Computed values

Within PBEsol on HSE06 geometries, Ga on In's site next to N on O's site in bixbyite In2O3 in Ia-3 (charge 0, spin 1/2, on the In site with 6 O at a mean 2.19 Å, about C1 symmetry, nucleus: In with 5 O at 2.10 to 2.22 Å and 1 N at 2.49 Å, 2.49 Å from the atom with the most spin) is found to have an indium-115 quadrupole coupling constant eQV_zz/h of -117 MHz and a ∫(ρ↑ − ρ↓) dV over the atom's Voronoi cell of 0.014 electrons.
W on In's site next to a vacancy of Zn in InGaZnO4 in P2/m (Ga and Zn ordered in rows, charge 0, spin 1/2, on the In site with 6 O at a mean 2.19 Å, about C1 symmetry, nucleus: In with 6 O at 2.15 to 2.23 Å, 3.34 Å from the atom with the most spin) was studied in DD-PBE0 on HSE06 geometries (remark: sensitive to the k-mesh), where its indium-115 quadrupole coupling constant eQV_zz/h equals 210 MHz and its ∫(ρ↑ − ρ↓) dV over the atom's Voronoi cell equals 0.016 electrons.